Calculated properties

## Co₅FeMn₆ [Immm, orthorhombic]
r2SCAN results
worst-axis resistivity scaling figure of merit ρ0 × λ: 19.9 ×10⁻¹⁶ Ω m²
spin polarisation of the current: 83 %

## Zr6Pb2O [P4/mnc]
r2SCAN results
worst-axis resistivity scaling figure of merit ρ0 × λ: 30.4 ×10⁻¹⁶ Ω m²

## ScTiGa6 [P4/mmm]
r2SCAN results
worst-axis resistivity scaling figure of merit ρ0 × λ: 13.8 ×10⁻¹⁶ Ω m²

## Rh8GeSb2 [Immm]
r2SCAN results
worst-axis resistivity scaling figure of merit ρ0 × λ: 31.7 ×10⁻¹⁶ Ω m²

## Ir₂LaPSn [P4/nmm, tetragonal]
r2SCAN results
worst-axis resistivity scaling figure of merit ρ0 × λ: 45.2 ×10⁻¹⁶ Ω m²

## Cu₁₄PdZn [Amm2, orthorhombic]
r2SCAN results
worst-axis resistivity scaling figure of merit ρ0 × λ: 12.6 ×10⁻¹⁶ Ω m²

## Al₃La₆Se₁₄ [P3, trigonal]
r²SCAN+rVV10 results
worst-axis resistivity scaling figure of merit ρ0 × λ: 130 ×10⁻¹⁶ Ω m²

## CoSe₄V [Cm, monoclinic]
r²SCAN+rVV10 results
worst-axis resistivity scaling figure of merit ρ0 × λ: 153 ×10⁻¹⁶ Ω m²